Simulation summary

Within HSEsol, cobalt substituting for iridium (Co$_{Ir}$) in iridium(III) selenide (Pbcn) (12.5% Co) is found to have a calculated width of the largest electronic gap close to E$_{F}$ of 0.672 eV and a calculated HOMO-LUMO energy gap ΔE$_{HL}$ of 0.672 eV. Within MACE-MPA-0 (machine-learned potential), D03 Fe3Co (Fm-3m) is found to have a ΔH$_{f}$ of -0.02 eV atom⁻¹. Within PBE, the (100) surface of Al1 Ga2 P3 (Imm2) (3.9 Å film) is found to have an ionization potential (IP) of 5.62 eV. Within PBEsol, the (11-20) surface of L11 NiCu (R-3m) (6.2 Å film) is found to have a specific surface energy of 2.42 J/m^2.